Sb2S3 [C2/m], sheet, 1 layer by revPBE+D3(BJ) => E_vac − E_CBM 4.88 eV
beta-Nb2N [P-31m], (10-10) surface, 18.2 Å film by revPBE => electronic density of states near the Fermi level (within about 0.2 eV) 0.567 states/eV per atom